DFT results

crystal; symmetry; system; theory; remark; result; experiment
Al1 As1; -; -; PBEsol; -; "mass per unit volume 3.70 g/cm³; formation energy ΔE_cp relative to the most competing phases -437 meV per atom"; density 3.73 g/cm³ (300 K)
triclinic Hf3 O16 V4; #2; no spin; r²SCAN+U; -; mass per unit volume 5.76 g/cm³; -
tetragonal Al1 Co3 Fe2; #123; -; r2SCAN; -; "shear modulus 122 GPa; modulus of elasticity in tension 305 GPa"; -
monoclinic Cr1 F4 Li2; #12; -; r²SCAN+U; -; "mass per unit volume 2.95 g/cm³; formation energy ΔE_cp relative to the most competing phases 57 meV per atom"; -
cubic As1 Ni1 Sc1; #216; temperature: 300, bands: hse06, carriers: holes, doping: 19; AMSET without the carriers' screening of phonons (r²SCAN's bands fitted to HSE06's, with spin-orbit coupling); -; "Seebeck coefficient calculated with AMSET at room temperature and a hole concentration of 10¹⁹ cm⁻³ 240 μV/K; (S²σ)_max for hole doping (AMSET, T = 300 K) 29.4 μW/(cm K²); p-type PF_max (AMSET, best axis, 300 K) 29.4 μW/(cm K²); AMSET p-type PF_best/PF_worst at room temperature and the optimal doping for the best axis 1.0; peak p-type ZT at room temperature with an assumed lattice thermal conductivity 0.55"; -
monoclinic Al1 B1 Ca1 O4; #15; -; r2SCAN; without LO-TO splitting; highest Γ-point phonon frequency 1386 cm^-1; -
orthorhombic Ba2 Bi1 O12 Ti4 Tl1; #38; -; r2SCAN; -; "shear modulus 43 GPa; modulus of elasticity in tension 107 GPa"; -
TaNi2Zn; Fm-3m; -; r2SCAN; -; bulk modulus B_0 209 GPa; -
tetragonal O5 S2 Sn2 Y2; #139; -; r²SCAN+rVV10; -; "m*_DOS,e 0.33 m_e; DOS effective mass m_d* for holes 2.81 m_e; smallest splitting between the lowest and next conduction bands near the conduction band minimum 1.00 eV; smallest principal value of the conduction-band effective mass tensor 0.32 m_e; largest principal value of the conduction-band effective mass tensor 0.35 m_e; energy separation between the CBM and the opposite-spin conduction band edge 0.00 eV"; -
chalcopyrite GaAlAs2; -; -; r²SCAN+rVV10; -; heat of formation -0.5 eV/atom; -
Mn2Al3; I4/mmm; -; r2SCAN; -; average volume per atom 14 Å³/atom; -
tetragonal In2 Si1 Te1; #122; -; r²SCAN+rVV10; -; theoretical band gap 0.8 eV; -